Computed values

crystal & space group & system & method & remark & result \\
\hline
Pb2O3 (dilead trioxide) & No. 62 & (001) surface, 5.9-Å-thick slab & HSE06 hybrid DFT & - & conduction band minimum below the vacuum level 3.46 eV \\
Pt5Al & C2/m & - & EAM (force field) & - & lowest zone-center optical phonon frequency (negative if imaginary) 69.70 1/cm \\
In7GaP7Sb & No. 8 & point defect P(i)^×, 32-atom cell, chemical potentials of the pure elements & HSE06 hybrid DFT & doubtful: it includes the strain energy of another functional's geometry & formation energy 2.69 eV \\
RuCo2NiAl4 & P4/mmm & neutral Ru vacancy, 32-atom cell, from the pure elements & HSE06 hybrid DFT & doubtful: it includes the strain energy of another functional's geometry & formation energy 3.17 eV \\
(100)-oriented InAl2P2As surface & No. 119 & 6.0-Å-thick slab & HSE06 hybrid DFT & - & ionisation energy 5.79 eV \\
(100)-oriented CaNiPN surface & No. 129 & 5.4-Å-thick slab & DFT-LDA & - & N(E) within ~0.2 eV of EF 0.329 states/eV per atom \\
(101)-oriented HfPd5In4 surface & No. 123 & 9.7-Å-thick slab & vdW-DF3-opt1 & - & electron work function 4.71 eV \\
(100)-oriented Ba2MgS2I2 surface & No. 139 & 9.9-Å-thick slab & TM & - & ionisation energy 5.05 eV \\
Ba2IrBiO6 & No. 2 & - & DFT (PBEsol) & - & N(E) within ~0.4 eV of EF 0.441 states/eV per atom; spin polarization near the Fermi level -42.86 %; VRH shear modulus G 26.84 GPa; E_VRH 75.54 GPa; maximum site-projected spin moment 0.912 μB; polycrystalline Poisson's ratio ν (Hill average) 0.407 \\
Sc2Pt11AuIn2 & No. 139 & - & DFT (PBEsol) & - & N(E) within ~0.4 eV of EF 0.538 states/eV per atom \\
Hf2Zr2C3 & P-1 & O substituting for C (next to 3 Hf and 3 Zr), 1 in 12 & AM05 & - & N(E) within ~0.4 eV of EF 0.353 states/eV per atom \\
(101)-oriented Pd4AuCu surface & No. 123 & 10.7-Å-thick slab & HSEsol & doubtful: it includes the strain energy of another functional's geometry & surface formation energy 1.70 J m⁻² \\
(11-20)-oriented LiNbO3-type magnesium metastannate surface & - & 7.9-Å-thick slab & HSE06 hybrid DFT & - & avg. NN distance rNN 1.991 Å; film thickness (nucleus to nucleus) 7.277 Å; shortest interatomic distance 1.903 Å \\
K2HSBr & No. 11 & - & DFT (PBEsol) & - & theoretical energy gap 3.40 eV \\
MgAg2Sn & No. 123 & point defect Al(Sn), sublattice concentration 1/8 & r2SCAN+SOC & doubtful: it includes the strain energy of another functional's geometry & substitutional energy 0.03 eV \\
1T-niobium(IV) selenide & - & point defect Zr(Nb), 25% Zr-doped & PBEsol+DMFT & - & maximum PM-phase persistent d-shell moment 0.178 μB; max. instantaneous d moment 1.709 μB \\
(11-20)-oriented Co4NiCu surface & No. 156 & 3.7-Å-thick slab & DFT (PBEsol) & - & N(E) within ~0.2 eV of EF 1.270 states/eV per atom; spin polarization near the Fermi level -73.40 %; maximum site-projected spin moment 1.945 μB \\
(010)-oriented MgCdZnTe3 surface & No. 8 & 4.5-Å-thick slab & r2SCAN+SOC & doubtful: it includes the strain energy of another functional's geometry & surface formation energy 0.26 J m⁻² \\
Ta3Al & - & (010)-cut slab, thickness ≈ 10 Å, indices referred to the ordered cell, Si substituted for the outermost Al & HSE12 & - & electron work function 4.31 eV \\
NbRhNi & Amm2 & (100) surface, 5.8 Å film & r2SCAN meta-GGA & - & electron work function 4.36 eV \\
Zr3Pd4Sb2As2 & No. 121 & - & DFT (PBEsol) & - & enthalpy of formation -0.73 eV per atom \\
Pt5GaAs & No. 123 & point defect V(As)^×, 28-atom cell, chemical potentials of the pure elements & r2SCAN meta-GGA & - & formation energy 2.85 eV \\
Hf3TiTe8 & - & two-dimensional structure & r2SCAN meta-GGA & - & theoretical E_gap (HOMO-LUMO) 0.000 eV \\
PuRu & Pm-3m & (110) surface, 9.4 Å film & WC & doubtful & net magnetic moment μ 2.20 μB per atom \\
(010)-oriented La3Pt2NiZnSn2 surface & No. 38 & 12.9-Å-thick slab & DFT (PBEsol) & - & surface formation energy 1.12 J m⁻² \\
(100)-oriented Y2RhNiAl surface & No. 44 & 4.1-Å-thick slab & mBEEF & - & electron work function 3.30 eV \\
RuCoNiCu2Al5 & No. 38 & - & r2SCAN meta-GGA & - & N(E) within ~0.4 eV of EF 0.287 states/eV per atom; spin polarization near the Fermi level 2.95 %; VRH shear modulus G 90.19 GPa; E_VRH 229.1 GPa; maximum site-projected spin moment 0.814 μB; ΔE_mix vs. Amm2 RuNi2Cu2Al5 and Amm2 RuCo2Cu2Al5 -3.745 meV atom⁻¹ \\
La3RuIn & P63/mmc & (10-10) surface, 13.0 Å film & HSE06 hybrid DFT & - & electron work function 2.91 eV \\
(10-10)-oriented Zr3Rh2NiGa3 surface & No. 189 & 6.2-Å-thick slab & BEEF-vdW & doubtful: it includes the strain energy of another functional's geometry & surface formation energy 1.96 J m⁻² \\
(11-20)-oriented NbAuAl surface & No. 187 & 8.7-Å-thick slab & r2SCAN+D3(BJ)+SOC & doubtful: the smearing may have much effect on the result & electron work function 4.67 eV \\
In3PAs2 & No. 186 & point defect F(i)^×, 36-atom cell, chemical potentials of the pure elements & DFT-LDA & doubtful: it includes the strain energy of another functional's geometry & formation energy -2.78 eV \\
(100)-oriented RhCu3 surface & No. 139 & 5.5-Å-thick slab & r2SCAN meta-GGA & - & surface formation energy 1.99 J m⁻² \\